{"formula": "amorphous SiO2 with a surface concentration of 1.4 free –OH sites/nm²", "case": "etch step (*O)3SiF + HF(g) + HF(g) → (*O)2SiF2 + *OH + HF(g) (HF breaking the Si-O back bond, with a second HF as the proton's relay), at the Si that starts bonded to F at 1.58, O at 1.63, O at 1.63 and O at 1.65 Å, whose 1.65 Å bond breaks, 1.45 nm² cell", "xc": "rev-vdW-DF2//r2SCAN+rVV10", "remark": "not checked against measurements; a lower adsorbed state, with the proton already passed, may exist; one patch of a glass that a learned potential made; one site of one small amorphous model; the surface is metastable, as it has a lower form", "energy change on co-adsorbing the two unreacted molecules (negative means bound) [eV]": -0.78}
{"formula": "amorphous InGaZnO4 of low density (5.53 g/cm³)", "case": "H on metal at an O vacancy holding one H (charge -1; with two electrons trapped on metals)", "xc": "HSE06 on r2SCAN geometries", "remark": "such values missed their lab check, which had only other elements; a learned potential made the glass; some sites may ionize in a larger cell; some sites aren't minima in HSE06; some sites include a lasting rearrangement of the glass; most sites are probably less stable than at charge +1", "avg. absolute ²H QCC (C_Q, 24 sites) [MHz]": 0.068, "minimum magnitude of the ²H quadrupolar coupling constant C_Q over 24 sites [MHz]": 0.024, "maximum magnitude of the ²H quadrupolar coupling constant C_Q over 24 sites [MHz]": 0.093, "1σ spread in the magnitude of C_Q(²H) across 24 sites [MHz]": 0.016, "size of the quadrupole coupling C_Q of ²H (mean over the 5 sites where it's bonded to 1 Ga) [MHz]": 0.073, "size of the quadrupole coupling C_Q of ²H (mean over the 6 sites where it's bonded to 1 Ga and 1 Zn) [MHz]": 0.075}